Computed values

When a vacuum-separated ZrO2 (111) slab containing 5 cation planes and constructed from the non-centrosymmetric orthorhombic structure (space group Pca2_1) (polar axis c, with 4 × (O replaced by 2 F) on each face per 46 Å² cell) is calculated with r2SCAN+rVV10 (remark: not checked against measurements), the change from the bulk in the spacing between cation layers 1 and 2 (counted from the polarization's positive face) is 3.8 %, the change from the bulk in the spacing between cation layers 2 and 3 (counted from the polarization's positive face) is 0.6 %, the change from the bulk in the spacing between cation layers 3 and 4 (counted from the polarization's positive face) is 0.7 % and the change from the bulk in the spacing between cation layers 4 and 5 (counted from the polarization's positive face) is 9.5 %. We ran r2SCAN+rVV10 on a vacuum-separated HfO2 (011) slab containing 6 cation planes and constructed from the non-centrosymmetric orthorhombic structure (space group Pca2_1) (polar axis c, bare) (remark: this method missed its lab check; it may have no barrier to the lower form; only metastable) and found that its change from the bulk in the spacing between cation layers 1 and 2 (counted from the polarization's positive face) is -3.9 %, its change from the bulk in the spacing between cation layers 2 and 3 (counted from the polarization's positive face) is 3.3 %, its change from the bulk in the spacing between cation layers 3 and 4 (counted from the polarization's positive face) is -5.6 %, its change from the bulk in the spacing between cation layers 4 and 5 (counted from the polarization's positive face) is 11.4 % and its change from the bulk in the spacing between cation layers 5 and 6 (counted from the polarization's positive face) is -16.7 %. We ran r2SCAN+rVV10 on a free-standing α-Al2O3(0001) slab (corundum, R-3c) with 6 cation layers (indexed on a 4.8 × 4.8 × 13.0 Å cell, bare) (remark: this method missed its lab check) and found that its change from the bulk in the spacing between cation layers 1 and 2 (counted from the surface, mean of both faces) is -20.5 %, its change from the bulk in the spacing between cation layers 2 and 3 (counted from the surface, mean of both faces) is 3.0 % and its change from the bulk in the spacing between cation layers 3 and 4 (counted from the surface, mean of both faces) is 1.3 %. When a free-standing (100) film of 12 cation layers cut from anatase (I41/amd) TiO2 (bare) is calculated with r2SCAN+rVV10 (remark: this method missed its lab check), the change from the bulk in the spacing between cation layers 1 and 2 (counted from the face with the higher vacuum level) is -13.9 %, the change from the bulk in the spacing between cation layers 2 and 3 (counted from the face with the higher vacuum level) is 11.0 %, the change from the bulk in the spacing between cation layers 3 and 4 (counted from the face with the higher vacuum level) is -6.6 %, the change from the bulk in the spacing between cation layers 4 and 5 (counted from the face with the higher vacuum level) is 4.7 %, the change from the bulk in the spacing between cation layers 5 and 6 (counted from the face with the higher vacuum level) is -3.3 % and the change from the bulk in the spacing between cation layers 6 and 7 (counted from the face with the higher vacuum level) is 3.1 %. We ran r2SCAN+rVV10 on a vacuum-separated Hf0.5Zr0.5O2 (100) slab containing 6 cation planes and constructed from the non-centrosymmetric orthorhombic structure (space group Pca2_1) (polar axis c, Hf and Zr in alternate planes, with 1 × (O replaced by NH) on each face per 26 Å² cell) (remark: not checked against measurements) and found that its change from the bulk in the spacing between cation layers 1 and 2 (counted from the polarization's positive face) is -0.1 %, its change from the bulk in the spacing between cation layers 2 and 3 (counted from the polarization's positive face) is 0.8 %, its change from the bulk in the spacing between cation layers 3 and 4 (counted from the polarization's positive face) is 0.6 %, its change from the bulk in the spacing between cation layers 4 and 5 (counted from the polarization's positive face) is 0.8 % and its change from the bulk in the spacing between cation layers 5 and 6 (counted from the polarization's positive face) is 0.5 %. When a substrate-free film of 6 cation layers cut parallel to (100) from crystalline SnO2 of the α-PbO2 structure type (Pbcn) (indexed on a 4.7 × 5.7 × 5.2 Å cell, with 2 HF taken up on each face per 30 Å² cell) is calculated with r2SCAN+rVV10 (remark: not checked against measurements), the change from the bulk in the spacing between cation layers 1 and 2 (counted from the surface, mean of both faces) is 0.1 %, the change from the bulk in the spacing between cation layers 2 and 3 (counted from the surface, mean of both faces) is 0.1 % and the change from the bulk in the spacing between cation layers 3 and 4 (counted from the surface, mean of both faces) is 0.1 %.